{"compound": "monoclinic FrVTe2", "space_group": "C2/c, monoclinic", "method": "r2SCAN+rVV10", "site moments (V) [μB]": 1.98, "site moments (Te) [μB]": -0.10}
{"compound": "cubic vanadium carbide", "method": "DFT (r2SCAN)", "electrons per atom (filled shells, V 3d)": 3.8, "band centre from the Fermi level (filled shells, V 3d) [eV]": -3.84, "electrons per atom (filled shells, C 2p)": 3.3, "band centre from the Fermi level (filled shells, C 2p) [eV]": -4.61}